SiO2(101) surface (α-cristobalite) bearing 4.9 OH/nm² as single silanols, reaction O-Mg(EtCp)* + O3 → O-Mg(EtCpO3)* (oxidant's insertion; following O-H* + Mg(EtCp)2 → O-Mg(EtCp)* + EtCpH; the grafted Mg is bonded to one O and one OH of the surface), 1.63 nm² cell by r2SCAN+rVV10 => TS bond distance C-O, shorter of the two bonds formed in the reaction 1.61 angstrom, distance between C and O at the transition state, the longer of two bonds the reaction forms 2.39 angstrom, lower bound on the imaginary frequency of the transition state 112 cm⁻¹